{"formula": "stannite Cu2ZnSiTe4", "sg": "I-42m", "xc": "HSE06 with spin-orbit coupling where it matters, averaged at 300 K, over all directions", "direction-averaged hole mass from HSE06 [mₑ]": 0.42}
{"formula": "AgZn3InS5", "sg": "No. 1", "xc": "HSE06 with spin-orbit coupling where it matters, averaged at 300 K, over all directions", "direction-averaged hole mass from HSE06 [mₑ]": 1.17}
{"formula": "Sn2P2Se6", "sg": "No. 14", "xc": "HSE06 with spin-orbit coupling where it matters, averaged at 300 K, over all directions", "direction-averaged hole mass from HSE06 [mₑ]": 0.74}
{"formula": "HgCd2TeSe2", "sg": "Cmc21", "xc": "HSE06 with spin-orbit coupling where it matters, averaged at 300 K, over all directions", "direction-averaged hole mass from HSE06 [mₑ]": 0.71}